{"formula": "interstitial H in amorphous In-W oxide (In:W = 5:1)", "case": "charge -1, as a hydroxyl whose O is bonded to In at 2.26 Å, In at 2.28 Å, In at 2.39 Å, with the next O 2.0 Å from H", "xc": "r2SCAN meta-GGA", "remark": "a learned potential made the glass; this method's wavenumbers just missed their lab check", "harmonic O-H stretching frequency [cm-1]": 3420, "O–H bond length [Å]": 0.983, "net Bader charge of H [e]": 0.59}
{"formula": "interstitial H in amorphous In-Al-Zn oxide (In:Al:Zn = 3:1:2)", "case": "charge -1, as a hydroxyl whose O is bonded to Zn at 2.03 Å, Zn at 2.04 Å, In at 2.25 Å, with the next O 1.65 Å from H", "xc": "r2SCAN meta-GGA", "remark": "a learned potential made the glass; this method's wavenumbers just missed their lab check", "harmonic O-H stretching frequency [cm-1]": 3026, "O–H bond length [Å]": 1.000, "net Bader charge of H [e]": 0.64}